Calculated properties

Formula	Space group	System	Theory	Remark	Result
VZrS3Se	Cm	-	r2SCAN+D3(BJ)	-	wavenumber of the lowest-lying optical phonon at the Brillouin zone centre (negative if imaginary) 63.47 cm⁻¹
MnFe2Si3	Cmmm	-	DFT-PBEsol	-	wavenumber of the lowest-lying optical phonon at the Brillouin zone centre (negative if imaginary) 199.3 cm⁻¹
Ge2S3	R-3	-1% uniaxial strain along [0001]	r2SCAN+rVV10	-	wavenumber of the lowest-lying optical phonon at the Brillouin zone centre (negative if imaginary) 89.94 cm⁻¹
LuNi4Au	F-43m	-	hybrid DFT (HSE06)	-	wavenumber of the lowest-lying optical phonon at the Brillouin zone centre (negative if imaginary) 108.2 cm⁻¹
ordered FrNaTe0.75Se0.25	I4mm	+2% uniaxial strain along [110]	hybrid DFT (HSE06)	-	wavenumber of the lowest-lying optical phonon at the Brillouin zone centre (negative if imaginary) 26.34 cm⁻¹
ordered Cs0.5Rb0.5NaSe	P4mm	-	r2SCAN+D3(BJ)	-	wavenumber of the lowest-lying optical phonon at the Brillouin zone centre (negative if imaginary) 55.98 cm⁻¹; average electronic part of the relative permittivity 3.676; directionally averaged long-wavelength refractive index 1.917; signed birefringence (nε − nω) -0.003
Sc5Co4Ni	P4/mmm	+0.8% uniaxial strain along [100]	DFT (r2SCAN)	-	wavenumber of the lowest-lying optical phonon at the Brillouin zone centre (negative if imaginary) 65.31 cm⁻¹
InAl3AsBi3	Amm2	on the lattice of InAl3AsSb3	PBEsol+SOC	-	wavenumber of the lowest-lying optical phonon at the Brillouin zone centre (negative if imaginary) 19.75 cm⁻¹
BaPt2P4	Immm	-	hybrid DFT (HSE06)	-	wavenumber of the lowest-lying optical phonon at the Brillouin zone centre (negative if imaginary) 58.11 cm⁻¹
VWO2	R-3m	-	AM05	-	wavenumber of the lowest-lying optical phonon at the Brillouin zone centre (negative if imaginary) 135.8 cm⁻¹
In2PbGeTe2	Cm	+3% biaxial strain in the (001) plane	r2SCAN+rVV10	doubtful: differences from other cells or methods may come from unequal k-meshes, smearings or other settings	wavenumber of the lowest-lying optical phonon at the Brillouin zone centre (negative if imaginary) 28.47 cm⁻¹
LiHg2AlSe4	I-4	-	r2SCAN+D3(BJ)	-	wavenumber of the lowest-lying optical phonon at the Brillouin zone centre (negative if imaginary) 27.02 cm⁻¹; average electronic part of the relative permittivity 6.892; directionally averaged long-wavelength refractive index 2.625
In6GaSb2As5	R3m	-	DFT (r2SCAN)	-	wavenumber of the lowest-lying optical phonon at the Brillouin zone centre (negative if imaginary) 24.01 cm⁻¹; lattice thermal conductivity at 300 K, averaged over x, y and z 13.03 W/m·K; κL perpendicular to c at 300 K 14.05 W/m·K; isotropic average of the lattice thermal conductivity tensor at 300 K in the absence of isotopic disorder 13.08 W/m·K
ordered Ge0.25Sn0.75	I-42d	-	DFT (r2SCAN)	-	wavenumber of the lowest-lying optical phonon at the Brillouin zone centre (negative if imaginary) 47.14 cm⁻¹
ZnTlAs3O6	R3	-	hybrid DFT (HSE06)	-	wavenumber of the lowest-lying optical phonon at the Brillouin zone centre (negative if imaginary) 33.71 cm⁻¹
SrTiF6	R-3m	-	DFT (r2SCAN)	-	wavenumber of the lowest-lying optical phonon at the Brillouin zone centre (negative if imaginary) -48.05 cm⁻¹; average electronic part of the relative permittivity 2.518; directionally averaged long-wavelength refractive index 1.587; signed birefringence (nε − nω) 0.041